Calculated properties

r²SCAN+rVV10 run on amorphous SrTiO3, reaction Ti-O + H2O → Ti-OH + H-O of one molecule with one Ti-O bond, at one 1.96 Å bond picked for a low product, with the attacked Ti bonded to 5 O, and the leaving O to 2 Ti and 1 Sr at angles of 103° and 121° to the bond, with the molecule beside it, before it reacts (remark: a learned potential made the glass; other bonds change too) finished: distance between the attacked Ti and the leaving O = 1.99 angstrom, distance between the attacked Ti and the O of the molecule = 2.50 angstrom, distance d(O–H) between the molecule's O and the H being transferred = 0.98 angstrom, d(O_leaving–H_transferred) = 2.39 angstrom
r²SCAN+rVV10 run on a-TiO2, reaction Ti-O + NH3 → Ti-NH2 + H-O of one molecule with one Ti-O bond, in the pre-reaction complex at one representative 1.92 Å Ti–O bond, attacked Ti coordinated by 6 O, leaving O by 3 Ti at 97° and 155° to that bond (remark: a learned potential made the glass; other bonds change too) finished: distance between the attacked Ti and the leaving O = 2.00 angstrom, distance between the attacked Ti and the N of the molecule = 2.04 angstrom, distance d(N–H) between the molecule's N and the H being transferred = 1.02 angstrom, d(O_leaving–H_transferred) = 2.48 angstrom
r²SCAN+rVV10 run on a-TiSi2O6, reaction Ti-O + H2O → Ti-OH + H-O of one molecule with one Ti-O bond, at one 1.81 Å bond picked as typical, with the attacked Ti bonded to 4 O, and the leaving O to 1 Si and 1 Ti at an angle of 155° to the bond, in the product (remark: a learned potential made the glass; the attacked bond doesn't fully break) finished: distance between the attacked Ti and the leaving O = 2.22 angstrom, distance between the attacked Ti and the O of the molecule = 1.87 angstrom, distance d(O–H) between the molecule's O and the H being transferred = 1.81 angstrom, d(O_leaving–H_transferred) = 0.99 angstrom